Relaxed structures from a DFT study of As on N's site at the threading mixed (a+c) dislocation in AlN (P63mc)

They can include metastable forms and reference structures, such as a clean host or a free molecule. Learned potentials proposed many of the starting structures, and made any amorphous part.

The defect in the dipole's cell (Al336AsN335, charge -2), relaxed in r2SCAN:
672
Lattice="18.421 -18.8895 1.8583 18.7425 18.8895 -2.6399 0 0 9.9566" pbc="T T T"
N 21.326 8.982 -1.509
N 22.916 11.652 -1.518
Al 27.489 7.238 -1.383
N 16.742 11.743 -1.441
N 19.861 11.694 -1.392
Al 13.519 9.915 -1.175
Al 25.946 9.851 -1.246
N 18.581 14.414 -1.163
N 21.618 14.373 -1.235
N 15.501 14.507 -1.189
Al 24.443 7.202 -1.066
Al 26.076 4.568 -1.039
Al 15.118 7.204 -1.003
Al 22.887 9.868 -0.977
Al 24.478 12.518 -0.99
Al 18.263 7.221 -0.879
Al 21.374 7.203 -0.901
Al 16.665 9.928 -0.928
Al 19.799 9.896 -0.869
Al 15.18 12.673 -0.889
N 20.441 17.105 -0.922
N 17.377 17.178 -0.89
Al 27.9 2.006 -0.819
Al 16.833 4.523 -0.8
Al 19.956 4.525 -0.772
Al 23.037 4.522 -0.845
Al 21.428 12.57 -0.786
Al 31.372 1.23 -0.692
Al 24.829 1.856 -0.699
Al 18.329 12.605 -0.744
Al 34.525 1.077 -0.603
Al 18.669 1.829 -0.587
Al 21.752 1.827 -0.619
Al 26.606 -0.784 -0.458
Al 20.138 15.292 -0.514
Al 17.077 15.355 -0.504
N 31.919 4.729 -0.237
Al 18.948 18.023 -0.217
Al 28.46 -3.398 -0.052
Al 9.446 0.457 -0.062
Al 33.417 3.721 -0.066
N 7.095 4.405 -0.012
Al 6.564 0.779 0.074
Al 3.51 0.871 0.092
Al 13.178 -3.678 0.248
N 8.826 7.073 0.282
Al 5.431 3.534 0.4
N 28.988 4.648 0.365
N 10.388 9.861 0.395
N 10.375 4.259 0.476
N 27.448 7.247 0.499
Al 30.373 -6.288 0.55
Al 8.621 3.43 0.606
N 11.964 7.099 0.637
N 25.907 9.878 0.639
Al 11.77 -6.375 0.729
N 8.736 -4.671 0.659
Al 30.578 3.872 0.735
Al 7.187 6.196 0.693
N 13.534 9.901 0.744
N 7.185 -7.281 0.817
N 26.061 4.553 0.842
N 24.422 7.207 0.821
Al 29.03 6.393 0.929
N 15.133 7.185 0.911
N 22.863 9.887 0.915
N 24.428 12.559 0.898
Al 10.259 -9.024 1
Al 10.285 -3.877 1.027
N 32.766 -1.478 1.049
N 13.675 4.409 0.959
N 23.042 4.511 1.048
Al 10.361 6.117 1.03
N 18.273 7.213 1.026
N 21.371 7.203 0.995
N 16.673 9.926 0.983
N 19.791 9.907 1.031
N 15.175 12.668 1.019
N 27.922 1.944 1.071
N 16.852 4.498 1.108
N 19.97 4.512 1.129
Al 27.48 8.999 1.068
N 21.393 12.598 1.111
Al 8.754 -6.42 1.229
N 5.855 -4.582 1.198
Al 32.451 -3.313 1.239
N 31.397 1.393 1.209
N 24.844 1.83 1.199
Al 11.935 8.962 1.168
N 18.306 12.624 1.159
N 29.558 -0.583 1.308
N 34.53 1.094 1.3
N 12.498 1.615 1.331
N 15.597 1.769 1.311
N 18.686 1.809 1.315
N 21.768 1.81 1.28
Al 25.994 6.336 1.324
Al 13.555 11.74 1.334
N 26.619 -0.827 1.437
Al 27.646 3.736 1.397
Al 13.557 6.26 1.41
Al 24.419 8.978 1.393
N 20.066 15.331 1.381
N 16.972 15.381 1.39
N 7.813 -1.972 1.52
N 20.492 -0.897 1.51
N 23.561 -0.892 1.473
Al 12.155 3.445 1.538
Al 15.084 9.018 1.464
N 4.76 -1.836 1.638
N 11.319 -1.33 1.642
N 14.342 -0.988 1.638
N 17.419 -0.908 1.561
Al 24.62 3.635 1.634
Al 16.717 6.32 1.6
Al 19.842 6.318 1.64
Al 22.935 6.306 1.552
Al 18.226 9.021 1.599
Al 21.34 8.991 1.574
Al 22.924 11.649 1.572
Al 16.702 11.737 1.638
N 22.329 -14.389 1.722
N 19.223 -14.323 1.746
N 19.212 -3.604 1.738
N 22.286 -3.611 1.691
N 25.373 -3.593 1.7
Al 34.354 -0.733 1.699
Al 15.317 3.591 1.715
Al 21.547 3.618 1.745
Al 19.842 11.692 1.689
N 18.89 18.063 1.682
Al 7.407 -3.752 1.758
Al 31.331 -0.515 1.764
N 9.418 0.488 1.801
Al 26.454 1.001 1.834
Al 18.447 3.622 1.772
N 33.4 3.793 1.804
Al 21.575 14.359 1.848
Al 15.304 14.481 1.793
N 16.165 -14.254 1.912
N 20.932 -11.684 1.876
N 24.072 -11.747 1.921
N 22.534 -9.025 1.916
N 20.916 -6.314 1.855
N 24.03 -6.329 1.865
N 16.159 -3.625 1.864
N 28.48 -3.472 1.867
Al 23.354 0.924 1.909
Al 29.536 1.309 1.858
Al 18.483 14.408 1.893
Al 18.855 -17.958 1.984
N 17.839 -11.636 1.988
N 25.674 -9.051 2.017
N 19.423 -8.988 1.958
N 17.832 -6.299 1.96
N 27.177 -6.301 1.995
Al 4.433 -3.644 2.02
N 6.573 0.818 1.964
Al 14.121 0.842 2.011
N 3.53 0.9 1.991
Al 17.185 0.907 1.985
Al 20.266 0.915 1.959
Al 33.03 2.013 2.044
N 16.345 -8.967 2.143
N 13.15 -3.753 2.113
Al 22.068 -1.794 2.148
Al 25.153 -1.765 2.123
Al 28.243 -1.641 2.114
Al 20.736 -15.293 2.235
N 14.775 -6.334 2.196
Al 18.995 -1.794 2.194
Al 11.176 0.526 2.185
Al 17.305 17.142 2.2
Al 20.387 17.083 2.153
Al 17.677 -15.231 2.325
N 14.781 -11.583 2.271
Al 23.866 -4.502 2.34
Al 15.934 -1.817 2.283
Al 9.491 -1.481 2.349
Al 6.363 -1.017 2.305
N 5.455 3.568 2.308
Al 22.468 -12.621 2.427
Al 17.722 -4.5 2.449
Al 20.776 -4.505 2.352
Al 26.989 -4.444 2.408
Al 12.895 -1.966 2.406
Al 3.273 -0.921 2.374
Al 19.374 -12.575 2.466
Al 20.973 -9.904 2.508
Al 24.089 -9.94 2.534
N 13.27 -8.966 2.471
Al 19.391 -7.198 2.518
Al 22.482 -7.217 2.466
Al 25.613 -7.214 2.539
N 30.398 -6.266 2.456
N 8.639 3.437 2.498
N 30.442 3.706 2.51
Al 17.896 -9.876 2.629
N 11.719 -6.34 2.607
N 7.208 6.207 2.602
Al 16.317 -12.528 2.665
N 11.729 -11.59 2.697
Al 27.229 -9.973 2.712
Al 16.341 -7.197 2.702
Al 14.713 -4.548 2.662
Al 8.198 1.596 2.663
Al 5.118 1.741 2.678
Al 2.038 1.805 2.691
Al 28.748 -7.181 2.788
N 10.156 -3.658 2.796
Al 31.967 4.613 2.848
N 28.972 6.341 2.809
N 8.812 8.883 2.769
Al 14.845 -9.844 2.902
N 10.209 -8.995 2.881
Al 13.298 -7.208 3.03
Al 30.425 -4.382 2.976
N 10.414 6.113 2.953
N 27.434 8.969 2.95
Al 13.31 -12.458 3.081
N 8.698 -6.362 3.107
Al 11.71 -4.557 3.124
N 32.194 -3.44 3.109
Al 7.093 4.367 3.052
N 11.964 8.946 3.088
N 25.939 6.305 3.209
N 13.556 11.766 3.231
Al 11.791 -9.856 3.292
N 27.544 3.662 3.265
N 13.587 6.242 3.32
Al 8.79 7.063 3.346
N 24.382 8.962 3.281
N 12.14 3.45 3.431
N 22.894 6.284 3.447
N 15.101 9.02 3.376
Al 10.269 -7.253 3.475
N 24.553 3.598 3.525
Al 29.141 4.575 3.503
N 16.714 6.306 3.505
N 19.818 6.302 3.541
N 18.227 9.02 3.503
N 21.324 8.985 3.469
Al 10.332 9.845 3.481
N 22.912 11.653 3.461
N 16.721 11.757 3.549
N 7.303 -3.664 3.623
N 34.266 -0.743 3.572
N 31.307 -0.523 3.626
N 15.297 3.568 3.621
N 21.498 3.589 3.644
Al 10.412 4.293 3.561
Al 27.505 7.214 3.594
N 19.852 11.702 3.587
N 26.385 0.956 3.735
N 29.464 1.24 3.725
N 18.413 3.597 3.675
Al 11.946 7.125 3.699
Al 25.951 9.843 3.732
N 21.601 14.377 3.74
N 15.412 14.532 3.705
Al 8.851 -4.63 3.778
N 23.295 0.888 3.809
Al 13.498 9.954 3.821
N 18.535 14.434 3.791
N 18.874 -17.931 3.889
Al 7.231 -7.265 3.916
N 4.357 -3.596 3.91
N 14.095 0.805 3.906
N 17.148 0.873 3.884
N 20.218 0.883 3.859
N 33.02 2.049 3.91
Al 26.088 4.565 3.939
Al 24.448 7.2 3.912
N 22.018 -1.827 4.048
N 25.101 -1.8 4.026
N 28.193 -1.679 4.007
Al 13.652 4.461 4.021
Al 15.111 7.214 3.978
Al 22.887 9.868 4
Al 24.478 12.516 3.988
N 20.754 -15.266 4.137
N 18.948 -1.828 4.093
Al 32.64 -1.644 4.059
N 11.156 0.555 4.059
Al 23.04 4.522 4.133
Al 18.261 7.225 4.1
Al 21.374 7.204 4.077
Al 16.658 9.938 4.054
Al 19.795 9.901 4.108
Al 15.154 12.706 4.095
N 20.42 17.112 4.053
N 17.333 17.197 4.104
N 17.682 -15.204 4.219
N 20.73 -4.531 4.25
N 23.809 -4.533 4.243
N 15.89 -1.857 4.178
N 9.433 -1.374 4.248
N 6.305 -0.961 4.206
Al 27.878 1.998 4.189
Al 16.831 4.526 4.178
Al 19.956 4.527 4.207
Al 18.321 12.619 4.232
Al 21.426 12.572 4.192
N 22.477 -12.601 4.329
Al 5.857 -4.601 4.298
N 17.671 -4.531 4.341
N 26.874 -4.503 4.299
N 12.875 -2.022 4.284
N 3.216 -0.873 4.273
Al 31.343 1.291 4.263
Al 24.823 1.854 4.279
N 19.371 -12.555 4.361
N 20.961 -9.899 4.406
N 24.088 -9.943 4.44
N 19.357 -7.21 4.413
N 22.456 -7.231 4.368
N 25.589 -7.243 4.449
Al 29.588 -0.546 4.404
Al 34.468 0.996 4.376
Al 12.499 1.686 4.401
Al 15.581 1.803 4.386
Al 18.667 1.83 4.392
Al 21.75 1.827 4.359
N 17.871 -9.869 4.52
N 14.647 -4.585 4.545
Al 26.604 -0.793 4.512
Al 20.121 15.295 4.458
Al 17.047 15.369 4.5
Al 17.384 -17.012 4.617
N 16.302 -12.503 4.55
N 16.292 -7.212 4.589
Al 7.753 -2.045 4.62
Al 17.404 -0.884 4.64
Al 20.475 -0.879 4.588
Al 23.545 -0.871 4.551
N 8.148 1.662 4.553
N 1.995 1.848 4.59
N 5.079 1.789 4.576
N 28.699 -7.277 4.674
N 29.894 -4.545 4.745
Al 4.715 -1.865 4.717
Al 11.288 -1.21 4.738
Al 14.329 -0.945 4.715
N 31.865 4.683 4.708
Al 19.249 -14.365 4.833
Al 22.343 -14.42 4.798
N 14.802 -9.854 4.787
Al 19.198 -3.588 4.82
Al 22.26 -3.595 4.77
Al 25.326 -3.571 4.786
Al 28.361 -3.48 4.789
Al 18.928 18.03 4.767
N 13.238 -7.237 4.913
Al 20.907 -6.304 4.933
Al 24.006 -6.314 4.936
Al 9.444 0.457 4.918
Al 33.397 3.709 4.908
Al 16.212 -14.305 5.005
N 13.26 -12.484 4.952
Al 24.063 -11.758 4.991
Al 20.941 -11.7 4.956
Al 19.431 -8.99 5.04
Al 22.527 -9.023 4.991
Al 17.836 -6.291 5.044
N 11.624 -4.638 4.99
Al 16.158 -3.601 4.951
N 7.094 4.407 4.967
Al 17.867 -11.657 5.075
Al 25.65 -9.047 5.083
Al 27.124 -6.272 5.062
Al 6.559 0.78 5.053
Al 3.5 0.871 5.071
N 11.743 -9.882 5.173
Al 16.367 -8.975 5.234
Al 13.176 -3.68 5.227
Al 14.795 -6.32 5.292
Al 30.243 -6.319 5.299
N 8.825 7.08 5.264
Al 14.828 -11.625 5.373
N 10.211 -7.286 5.354
Al 5.428 3.535 5.379
N 29.054 4.566 5.364
N 10.377 9.884 5.393
N 10.376 4.264 5.456
N 27.462 7.222 5.47
Al 13.311 -8.99 5.566
N 8.733 -4.675 5.638
Al 8.621 3.433 5.585
N 11.965 7.115 5.615
N 25.915 9.868 5.616
Al 11.77 -6.379 5.708
Al 7.187 6.199 5.673
N 13.514 9.986 5.733
Al 11.794 -11.636 5.804
N 7.186 -7.285 5.796
Al 30.631 3.686 5.837
N 26.079 4.539 5.821
N 24.431 7.2 5.799
N 32.708 -1.489 5.916
N 13.675 4.416 5.937
Al 29.046 6.338 5.892
N 15.125 7.206 5.888
N 22.868 9.88 5.892
N 24.436 12.553 5.875
Al 10.263 -9.032 5.981
Al 10.284 -3.883 6.003
N 31.23 1.832 6.04
N 23.046 4.509 6.025
Al 10.364 6.126 6.008
N 18.271 7.216 6.004
N 21.373 7.199 5.973
Al 27.488 8.979 6.041
N 16.672 9.94 5.959
N 19.795 9.899 6.007
N 15.182 12.746 6.014
N 27.933 1.903 6.08
N 16.849 4.505 6.085
N 19.97 4.513 6.107
Al 11.938 8.991 6.142
N 18.329 12.619 6.135
N 21.405 12.592 6.089
Al 8.755 -6.424 6.207
N 5.849 -4.582 6.176
N 24.839 1.83 6.176
N 29.591 -0.607 6.293
N 34.456 1.102 6.273
N 12.497 1.617 6.308
N 15.596 1.771 6.289
N 18.684 1.811 6.293
N 21.766 1.811 6.258
Al 26.005 6.325 6.301
Al 13.476 11.91 6.313
N 23.552 -0.889 6.449
N 26.59 -0.815 6.402
Al 27.669 3.705 6.374
Al 13.556 6.27 6.388
Al 24.425 8.972 6.37
Al 15.069 9.055 6.433
N 20.139 15.331 6.353
N 17.185 15.379 6.387
N 17.335 -16.983 6.511
Al 32.564 -3.296 6.493
N 7.81 -1.972 6.497
N 17.417 -0.908 6.539
N 20.488 -0.896 6.488
Al 12.156 3.449 6.515
Al 22.938 6.304 6.53
Al 22.934 11.642 6.549
N 4.751 -1.834 6.615
N 11.319 -1.328 6.62
N 14.341 -0.987 6.617
Al 24.625 3.634 6.611
Al 16.712 6.329 6.576
Al 19.841 6.319 6.618
Al 18.224 9.025 6.576
Al 21.344 8.986 6.551
Al 16.701 11.751 6.605
N 22.324 -14.391 6.702
N 19.211 -14.334 6.727
Al 7.405 -3.754 6.734
N 19.209 -3.604 6.717
N 22.278 -3.61 6.672
N 25.353 -3.586 6.692
N 28.356 -3.422 6.676
Al 34.263 -0.741 6.686
Al 15.316 3.594 6.692
Al 18.445 3.625 6.749
Al 21.548 3.619 6.723
Al 19.854 11.678 6.664
N 18.941 18.08 6.66
N 20.913 -6.315 6.834
N 24.023 -6.328 6.843
Al 30.115 -4.177 6.777
N 16.158 -3.625 6.843
N 9.417 0.488 6.78
Al 26.444 1.002 6.817
Al 29.598 1.232 6.826
N 33.381 3.829 6.791
Al 21.619 14.352 6.826
N 16.153 -14.263 6.888
N 20.928 -11.688 6.855
N 24.071 -11.746 6.9
N 19.42 -8.99 6.936
N 22.532 -9.027 6.894
N 17.83 -6.301 6.938
Al 31.165 -1.27 6.936
N 6.568 0.819 6.942
Al 20.264 0.916 6.937
Al 23.35 0.925 6.887
Al 18.604 14.386 6.891
Al 15.535 14.552 6.872
Al 18.837 -17.97 6.968
N 17.834 -11.641 6.966
N 25.672 -9.046 6.995
N 27.155 -6.274 6.976
Al 4.427 -3.645 6.996
Al 14.121 0.843 6.989
N 3.52 0.902 6.969
Al 17.184 0.908 6.963
Al 32.941 2.048 7.001
N 16.34 -8.972 7.122
N 13.151 -3.753 7.092
Al 22.062 -1.794 7.127
Al 25.136 -1.758 7.106
Al 28.182 -1.622 7.053
Al 20.42 17.082 7.13
Al 20.729 -15.296 7.214
N 14.774 -6.336 7.175
N 30.301 -6.17 7.19
Al 18.992 -1.794 7.173
Al 11.175 0.528 7.163
Al 17.363 17.158 7.153
Al 17.657 -15.252 7.3
N 14.771 -11.599 7.254
Al 20.773 -4.506 7.332
Al 23.856 -4.504 7.321
Al 15.933 -1.817 7.261
Al 9.492 -1.482 7.326
Al 6.36 -1.017 7.282
N 5.453 3.57 7.285
Al 19.368 -12.581 7.443
Al 22.466 -12.621 7.406
N 13.266 -8.972 7.448
Al 22.48 -7.218 7.444
Al 17.72 -4.501 7.428
Al 26.974 -4.425 7.395
Al 12.895 -1.965 7.384
Al 3.264 -0.92 7.352
Al 20.971 -9.906 7.486
Al 24.089 -9.939 7.512
Al 19.389 -7.2 7.496
Al 25.613 -7.209 7.517
N 8.638 3.438 7.476
Al 16.313 -12.537 7.645
Al 17.894 -9.879 7.607
N 11.719 -6.343 7.586
Al 14.713 -4.55 7.641
Al 8.195 1.597 7.641
N 30.433 3.831 7.628
N 7.212 6.214 7.581
N 11.728 -11.602 7.678
Al 27.228 -9.962 7.698
Al 16.338 -7.2 7.68
Al 28.778 -7.117 7.737
Al 5.114 1.742 7.655
Al 2.026 1.807 7.669
N 10.16 -3.659 7.771
N 28.946 6.391 7.772
Al 14.839 -9.855 7.879
N 10.211 -9.002 7.86
Al 31.972 4.681 7.854
N 10.415 6.115 7.93
N 27.426 8.984 7.926
Al 13.294 -12.506 8.046
Al 13.297 -7.213 8.008
Al 7.094 4.37 8.03
N 8.702 -6.366 8.085
Al 11.712 -4.558 8.101
N 11.976 8.939 8.059
N 32.965 -2.995 8.196
N 27.53 3.667 8.24
N 25.935 6.308 8.19
N 13.591 11.728 8.249
Al 11.791 -9.869 8.273
N 13.588 6.24 8.299
Al 8.796 7.072 8.323
N 15.119 9.003 8.344
N 24.382 8.963 8.259
N 12.14 3.451 8.408
N 22.893 6.283 8.424
Al 10.364 9.874 8.441
Al 10.271 -7.259 8.453
N 24.547 3.598 8.503
Al 10.411 4.293 8.537
Al 29.076 4.653 8.467
N 16.718 6.301 8.481
N 19.82 6.299 8.518
N 18.234 9.014 8.48
N 7.314 -3.667 8.598
N 31.334 -0.581 8.649
N 34.39 -0.598 8.573
N 15.298 3.567 8.599
N 21.498 3.588 8.622
N 26.393 0.962 8.716
N 29.514 1.239 8.719
N 18.414 3.595 8.653
Al 11.946 7.121 8.675
Al 8.859 -4.633 8.755
N 20.22 0.882 8.837
N 23.3 0.888 8.788
N 18.851 -17.926 8.868
Al 7.239 -7.274 8.892
N 4.386 -3.598 8.884
N 14.095 0.806 8.884
N 17.15 0.873 8.862
N 33.002 2.066 8.899
N 22.023 -1.827 9.027
N 25.106 -1.794 9.008
N 28.168 -1.664 8.952
N 11.158 0.556 9.037
Al 13.652 4.459 8.999
N 20.749 -15.265 9.115
N 18.951 -1.828 9.071
Al 32.847 -1.485 9.129
N 17.669 -15.203 9.19
N 20.741 -4.53 9.23
N 23.841 -4.531 9.224
N 15.892 -1.856 9.156
N 9.438 -1.375 9.226
N 6.316 -0.961 9.183
N 19.371 -12.554 9.338
N 22.479 -12.598 9.307
N 22.469 -7.227 9.347
Al 5.875 -4.607 9.274
N 17.676 -4.529 9.319
N 26.99 -4.46 9.31
N 12.877 -2.021 9.261
N 3.238 -0.871 9.25
N 20.965 -9.897 9.384
N 24.096 -9.935 9.419
N 19.362 -7.207 9.391
N 25.624 -7.225 9.43
Al 29.573 -0.57 9.401
Al 12.5 1.686 9.379
Al 15.582 1.803 9.364
N 16.306 -12.495 9.53
N 17.875 -9.865 9.498
N 14.649 -4.583 9.523
Al 23.548 -0.871 9.532
N 8.151 1.662 9.531
Al 17.345 -17.012 9.583
N 27.249 -9.985 9.611
N 16.296 -7.206 9.567
As 30.703 -4.113 9.621
Al 7.76 -2.047 9.597
Al 17.406 -0.884 9.618
Al 20.478 -0.88 9.567
N 5.086 1.79 9.554
N 2.01 1.854 9.568
N 28.813 -7.195 9.676
Al 22.277 -3.595 9.748
Al 4.731 -1.868 9.694
Al 11.29 -1.209 9.716
Al 14.331 -0.944 9.693
Al 19.242 -14.366 9.807
Al 22.341 -14.419 9.776
N 14.806 -9.839 9.763
Al 19.205 -3.588 9.798
Al 25.369 -3.565 9.761
N 13.263 -12.446 9.925
Al 20.942 -11.699 9.933
N 13.24 -7.231 9.891
Al 20.914 -6.303 9.912
Al 24.023 -6.312 9.916
Al 16.161 -3.6 9.929
Al 16.208 -14.297 9.981
Al 24.066 -11.754 9.97
Al 19.435 -8.987 10.018
Al 22.531 -9.021 9.969
Al 17.84 -6.288 10.022
Al 27.179 -6.26 10.045
N 11.624 -4.634 9.968
Al 17.871 -11.653 10.053
Al 25.66 -9.037 10.064
N 11.742 -9.866 10.153
Al 16.372 -8.968 10.211
Al 14.833 -11.606 10.342
N 10.211 -7.28 10.332
Al 14.797 -6.317 10.269
Al 13.312 -8.983 10.543
Al 11.784 -11.62 10.772
N 17.371 -16.938 11.482
